Simulation summary

crystal	symmetry	case	theory	result
Er$_{2}$Ba$_{2}$O$_{5}$	C2/m	ε$_{biax}$ = +2.25% in the (010) plane	rigid-ion Morse (force field)	volume 17 Å³ per atom
Zr$_{2}$As	I4/mmm	-	PBEsol	formation energy -1.0 eV per atom